Simulation summary

LDA run on cubic barium fluoride finished: harmonic mean of the directional hole effective masses = 3.485 m0
GGA-PBEsol run on cubic CdZn3O4 [P-43m], constrained to the MgZn3O4 lattice (remark: doubtful: the gap is so narrow that the bands may be inverted) finished: harmonic mean of the directional hole effective masses = 0.211 m0
RPBE run on rhombohedral ZnGeN2 (zinc germanium nitride) [R-3m], biaxially strained by -1.2% in the (0001) plane finished: harmonic mean of the directional hole effective masses = 0.642 m0, E_strained − E_unstrained = 4.518 meV/atom, mean in-plane stress σ∥ (positive = tensile) = -5.880 GPa
GGA-PBEsol run on nitratine (NaNO3) [R-3c], at 7.5 GPa (remark: doubtful) finished: harmonic mean of the directional hole effective masses = 6.293 m0
WC run on orthorhombic Si2P2O [Cmc21] finished: harmonic mean of the directional hole effective masses = 0.691 m0
GLLB-SC run on K2NiF4-type barium orthostannate finished: harmonic mean of the directional hole effective masses = 1.841 m0
r²SCAN run on NaO3Br [R3m] finished: harmonic mean of the directional hole effective masses = 0.971 m0
GGA-PBEsol run on ZnS [F-43m], on the lattice of ZnSe finished: harmonic mean of the directional hole effective masses = 0.322 m0 [experimental value: unstrained ZnS (zincblende, F-43m): hole mass 0.59 m_e (300 K)]
PBE+D4 run on zinc-blende BP [F-43m] finished: harmonic mean of the directional hole effective masses = 0.281 m0
GGA-PBE run on wurtzite boron arsenide [P63mc] finished: harmonic mean of the directional hole effective masses = 0.295 m0, GH = 126.6 GPa, polycrystalline Young's modulus (Hill) = 288.0 GPa, elastic modulus C11 = 317.9 GPa, elastic modulus C12 = 52.21 GPa [experimental value: BAs (cubic, F-43m): Young's modulus 388 GPa (single crystal); BAs (zincblende, F-43m): shear modulus 128 GPa (single crystal, averaged)]
GGA-PBE run on rhombohedral CaCS3 [R-3c] finished: harmonic mean of the directional hole effective masses = 1.242 m0
LDA run on GaAl2BN4 [I-42m], +0.8% biaxial strain in the (100) plane finished: harmonic mean of the directional hole effective masses = 0.617 m0
MS2 run on 3C-SiC [F-43m], +1.2% uniaxial strain along [110] finished: harmonic mean of the directional hole effective masses = 0.499 m0, E_strained − E_unstrained = 2.141 meV/atom, uniaxial stress σ (positive in tension) = 5.634 GPa [experimental value: unstrained SiC (3C, F-43m): hole mass 0.45 m_e]
revPBE run on zinc-blende InP [F-43m], -0.75% uniaxial strain along [001] finished: harmonic mean of the directional hole effective masses = 0.084 m0, E_strained − E_unstrained = 0.256 meV/atom, uniaxial stress σ (positive in tension) = -0.398 GPa [experimental value: unstrained InP (F-43m): hole mass 0.6 m_e (300 K)]
GGA-PBEsol run on trigonal CaTa2O6 (calcium metatantalate) [P-31m] finished: harmonic mean of the directional hole effective masses = 2.022 m0, GH = 52.65 GPa, polycrystalline Young's modulus (Hill) = 136.5 GPa, elastic modulus C11 = 269.9 GPa, elastic modulus C12 = 136.7 GPa
GGA-PBE run on B1 calcium sulfide, uniaxial [001] strain of -1.2% finished: harmonic mean of the directional hole effective masses = 0.492 m0, E_strained − E_unstrained = 1.361 meV/atom, uniaxial stress σ (positive in tension) = -1.573 GPa
r²SCAN run on zinc blende cadmium telluride finished: harmonic mean of the directional hole effective masses = 0.205 m0 [experimental value: hole mass 0.63 m_e]
rSCAN run on cubic RbK3F4 [Pm-3m] (remark: doubtful) finished: harmonic mean of the directional hole effective masses = 2.297 m0
LDA run on cubic K2Te (potassium telluride) [Fm-3m], biaxially strained by +2% in the (001) plane (remark: doubtful) finished: harmonic mean of the directional hole effective masses = 2.237 m0
PBE+D3 run on MgHgS2 [P-4m2], -1% biaxial strain in the (001) plane finished: harmonic mean of the directional hole effective masses = 0.390 m0, E_strained − E_unstrained = 0.566 meV/atom, mean in-plane stress σ∥ (positive = tensile) = -0.377 GPa
r²SCAN run on rhombohedral GaBP2 [R3m] finished: harmonic mean of the directional hole effective masses = 0.262 m0
PBE+D3(BJ) run on zinc blende aluminum antimonide, uniaxial [111] strain of +0.75% finished: harmonic mean of the directional hole effective masses = 0.182 m0 [experimental value: unstrained AlSb (zincblende, F-43m): hole mass 0.4 m_e (300 K)]
GGA-PBEsol run on A-type Y2O3 [P-3m1] (remark: doubtful) finished: harmonic mean of the directional hole effective masses = 0.860 m0
GGA-PBEsol run on orthorhombic SnHfO4 [Cmmm] finished: harmonic mean of the directional hole effective masses = 1.714 m0, GH = 96.07 GPa, polycrystalline Young's modulus (Hill) = 249.7 GPa, Poisson's ratio (Hill) = 0.299, longitudinal wave speed cL in a polycrystal = 6.430 km s⁻¹
mBJ run on antifluorite Li2S [Fm-3m] finished: harmonic mean of the directional hole effective masses = 0.913 m0
GGA-PBE run on rhombohedral NaInO2 (sodium indate) [R-3m] (remark: doubtful) finished: harmonic mean of the directional hole effective masses = 1.885 m0
GGA-PBE run on tetragonal InAl2SbAs2 [I-4m2] finished: harmonic mean of the directional hole effective masses = 0.114 m0, GH = 31.00 GPa, polycrystalline Young's modulus (Hill) = 78.17 GPa, elastic modulus C11 = 102.0 GPa, elastic modulus C12 = 21.46 GPa
optB88-vdW run on rhombohedral LiScS2 [R-3m], at 2 GPa finished: harmonic mean of the directional hole effective masses = 0.592 m0
GGA-PBEsol run on magnesite (magnesium carbonate), biaxially strained by -0.5% in the (0001) plane finished: harmonic mean of the directional hole effective masses = 3.056 m0, E_strained − E_unstrained = 0.526 meV/atom, mean in-plane stress σ∥ (positive = tensile) = -1.449 GPa
revPBE+D3(BJ) run on ZnO [F-43m], at 12 GPa finished: harmonic mean of the directional hole effective masses = 0.452 m0 [experimental value: ZnO (wurtzite, P63mc) at ambient pressure: hole mass 0.59 m_e]
GGA-PBEsol run on rhombohedral sodium azide, input structure in space group R-3m finished: harmonic mean of the directional hole effective masses = 2.232 m0, elastic modulus C11 = 34.61 GPa, elastic modulus C12 = 12.62 GPa, elastic modulus C13 = 20.30 GPa, elastic modulus C33 = 94.36 GPa
GGA-PBE run on tetragonal Ga2AlAs3 [I-4m2], +2.25% uniaxial deformation along [100], cell otherwise fixed finished: harmonic mean of the directional hole effective masses = 0.127 m0